the elementary step RuO₄* → RuO₃* + O* on CO-covered Ru(0001) with 5.9 preadsorbed CO per nm² (1.02 nm² of surface per periodic cell) was studied in harmonic transition-state theory on r2SCAN+rVV10//rev-vdW-DF2 (remark: the same calculation in rev-vdW-DF2 missed its lab check on clean surfaces' barriers; an adsorbed state may be short-lived; it may split as it lands; may be too fast, as any rise to the separated fragments isn't counted), where its log10 of the forward rate constant in s⁻¹ (200 °C) equals 12.5, its log10 of the forward rate constant in s⁻¹ (300 °C) equals 12.6 and its log10 of the forward rate constant in s⁻¹ (400 °C) equals 12.7.